[DFT (r2SCAN)] amorphous InGaZnO4 of low density (4.75 g/cm³), In atom (bonded to 5 O; 3.77 Å from the defect) at interstitial H (charge -1; as H on metal; nearest metals Zn at 1.6 Å, Zn at 1.7 Å, Ga at 3.7 Å, In at 3.8 Å and Zn at 3.9 Å) (remark: not checked against measurements; a learned potential made the glass; usually not the lowest form at this charge; includes a lasting rearrangement of the glass; without the cell's charged background, about 0.2 eV higher per unit of positive charge; with the core hole its sign may differ): initial-state In 1s binding energy relative to the average for indium in the defect-free film = 0.05 eV, initial-state In 1s core-level binding energy shift relative to the same atom in the defect-free structure = 0.02 eV
[DFT (r2SCAN)] a-InGaZnO (In:Ga:Zn = 3:1:2), In atom (bonded to 6 O; 3.99 Å from the defect) at an O vacancy holding one H (charge -1; as H on metal; the missing O was bonded to 3 In and 1 Zn; nearest metals Zn at 1.7 Å, In at 2.1 Å, In at 2.4 Å, In at 2.5 Å and In at 3.5 Å) (remark: not checked against measurements; a learned potential made the glass; it may ionize in a larger cell; metals trap two of the electrons, and in HSE06 such forms are almost never as stable as charge +1; without the cell's charged background, about 0.2 eV higher per unit of positive charge; with the core hole its sign may differ): initial-state In 1s binding energy relative to the average for indium in the defect-free film = -0.56 eV, initial-state In 1s core-level binding energy shift relative to the same atom in the defect-free structure = -0.16 eV
[DFT (r2SCAN)] amorphous In-Ga-Zn oxide (In:Ga:Zn = 1:3:2), In atom (neighbours O at 2.05, 2.06, 2.08 and 2.11 Å; nearest metal Zn at 3.10 Å; 3.49 Å from the defect) at interstitial H (charge +1; as a hydroxyl; nearest metals Zn at 2.5 Å, In at 2.7 Å, Zn at 2.8 Å, Ga at 3.0 Å and Zn at 3.0 Å) (remark: not checked against measurements; a learned potential made the glass; without the cell's charged background, about 0.2 eV higher per unit of positive charge; with the core hole its sign may differ): initial-state In 1s binding energy relative to the average for indium in the defect-free film = 0.03 eV, initial-state In 1s core-level binding energy shift relative to the same atom in the defect-free structure = 0.60 eV
[DFT (r2SCAN)] amorphous In2O3, In atom (with a share of the trapped electrons; neighbours O at 2.12, 2.16, 2.21, 2.35 and 2.63 Å; nearest metal In at 3.11 Å; 2.0 Å from the defect) at an O vacancy (charge 0; the missing O was bonded to 4 In; nearest metals In at 2.0 Å, In at 2.0 Å, In at 2.4 Å, In at 2.7 Å and In at 4.0 Å) (remark: not checked against measurements; a learned potential made the glass; it may ionize in a larger cell; with the core hole its sign may differ): initial-state In 1s binding energy relative to the average for indium in the defect-free film = 0.47 eV, initial-state In 1s core-level binding energy shift relative to the same atom in the defect-free structure = 0.34 eV
[DFT (r2SCAN)] a-InGaZnO (In:Ga:Zn = 4:1:1), In atom (bonded to 6 O; 2.68 Å from the defect) at an O vacancy holding two H (charge +2; as one H on metal and a hydroxyl; the missing O was bonded to 4 In; nearest metals In at 2.1 Å, In at 2.2 Å, In at 2.3 Å, In at 2.7 Å and In at 3.6 Å) (remark: not checked against measurements; a learned potential made the glass; includes a lasting rearrangement of the glass; without the cell's charged background, about 0.2 eV higher per unit of positive charge; with the core hole its sign may differ): initial-state In 1s binding energy relative to the average for indium in the defect-free film = 0.16 eV, initial-state In 1s core-level binding energy shift relative to the same atom in the defect-free structure = 0.23 eV
[DFT (r2SCAN)] a-InGaZnO (In:Ga:Zn = 1:3:6), In atom (bonded to 5 O; to 6 O without the defect; 2.59 Å from the defect) at an O vacancy (charge +2; the missing O was bonded to 1 In, 2 Ga and 1 Zn; nearest metals Zn at 2.3 Å, In at 2.6 Å, Ga at 2.8 Å, Ga at 2.9 Å and Ga at 3.1 Å) (remark: not checked against measurements; a learned potential made the glass; without the cell's charged background, about 0.2 eV higher per unit of positive charge; with the core hole its sign may differ): initial-state In 1s binding energy relative to the average for indium in the defect-free film = 0.40 eV, initial-state In 1s core-level binding energy shift relative to the same atom in the defect-free structure = 0.19 eV
[DFT (r2SCAN)] a-InGaZnO (In:Ga:Zn = 2:1:1), In atom (bonded to 6 O; 3.50 Å from the defect) at an O vacancy holding one H (charge +1; as H on metal; the missing O was bonded to 1 In, 1 Ga and 2 Zn; nearest metals In at 1.9 Å, Zn at 2.0 Å, Zn at 2.1 Å, Ga at 2.2 Å and Ga at 3.6 Å) (remark: not checked against measurements; a learned potential made the glass; without the cell's charged background, about 0.2 eV higher per unit of positive charge; with the core hole its sign may differ): initial-state In 1s binding energy relative to the average for indium in the defect-free film = 0.17 eV, initial-state In 1s core-level binding energy shift relative to the same atom in the defect-free structure = -0.04 eV
[DFT (r2SCAN)] a-InGaZnO (In:Ga:Zn = 3:1:1), In atom (neighbours O at 2.12, 2.30, 2.30, 2.35 and 2.35 Å; H at 1.74 Å; nearest metal In at 3.01 Å; 1.74 Å from the defect) at interstitial H (charge -1; as H on metal; nearest metals In at 1.7 Å, In at 2.1 Å, In at 3.1 Å, In at 3.5 Å and Ga at 4.0 Å) (remark: not checked against measurements; a learned potential made the glass; usually not the lowest form at this charge; includes a lasting rearrangement of the glass; without the cell's charged background, about 0.2 eV higher per unit of positive charge; with the core hole its sign may differ): initial-state In 1s binding energy relative to the average for indium in the defect-free film = 0.23 eV, initial-state In 1s core-level binding energy shift relative to the same atom in the defect-free structure = 0.15 eV
[DFT (r2SCAN)] a-InGaZnO (In:Ga:Zn = 2:2:1), In atom (bonded to 5 O; 2.78 Å from the defect) at interstitial H (charge -1; as a hydroxyl; nearest metals In at 2.6 Å, In at 2.6 Å, In at 2.8 Å, Zn at 3.1 Å and In at 3.2 Å) (remark: not checked against measurements; a learned potential made the glass; metals trap two of the electrons, and in HSE06 such forms are almost never as stable as charge +1; includes a lasting rearrangement of the glass; without the cell's charged background, about 0.2 eV higher per unit of positive charge; with the core hole its sign may differ): initial-state In 1s binding energy relative to the average for indium in the defect-free film = -0.50 eV, initial-state In 1s core-level binding energy shift relative to the same atom in the defect-free structure = -0.15 eV
[DFT (r2SCAN)] a-InGaO (In:Ga = 1:1), In atom (bonded to 6 O; 3.63 Å from the defect) at an O vacancy (charge 0; the missing O was bonded to 3 In; nearest metals In at 1.8 Å, In at 2.0 Å, In at 2.0 Å, Ga at 3.2 Å and In at 3.6 Å) (remark: not checked against measurements; a learned potential made the glass; with the core hole its sign may differ): initial-state In 1s binding energy relative to the average for indium in the defect-free film = -0.31 eV, initial-state In 1s core-level binding energy shift relative to the same atom in the defect-free structure = 0.05 eV
[DFT (r2SCAN)] a-InGaO (In:Ga = 3:1), In atom (bonded to 6 O; 3.72 Å from the defect) at interstitial H (charge +1; as a hydroxyl; nearest metals In at 2.6 Å, In at 2.6 Å, Ga at 2.8 Å, In at 2.8 Å and In at 3.2 Å) (remark: not checked against measurements; a learned potential made the glass; includes a lasting rearrangement of the glass; without the cell's charged background, about 0.2 eV higher per unit of positive charge; with the core hole its sign may differ): initial-state In 1s binding energy relative to the average for indium in the defect-free film = -0.01 eV, initial-state In 1s core-level binding energy shift relative to the same atom in the defect-free structure = -0.13 eV
[DFT (r2SCAN)] a-InGaZnO (In:Ga:Zn = 5:1:3), In atom (bonded to 6 O; to 5 O without the defect; 3.84 Å from the defect) at an O vacancy (charge 0; the missing O was bonded to 4 In; nearest metals In at 1.7 Å, In at 1.9 Å, In at 2.1 Å, In at 2.6 Å and Zn at 3.2 Å) (remark: not checked against measurements; a learned potential made the glass; it may ionize in a larger cell; with the core hole its sign may differ): initial-state In 1s binding energy relative to the average for indium in the defect-free film = 0.01 eV, initial-state In 1s core-level binding energy shift relative to the same atom in the defect-free structure = 0.13 eV